Calculated properties

Crystal & Case & Functional & Remark & Result \\
\hline
gaseous Ni(OAc)2 & name: bis(acetato)nickel & PBE0-D3(BJ)//ωB97X-D3(BJ) & not checked against measurements & anion vertical detachment energy 1.91 eV \\
gaseous GaH(NH3) & name: amminehydridogallium & B2GP-PLYP-D3(BJ)//ωB97X-D3(BJ) & not checked against measurements; the ion is at best metastable & anion vertical detachment energy (the anion is in loosely held pieces) 0.22 eV \\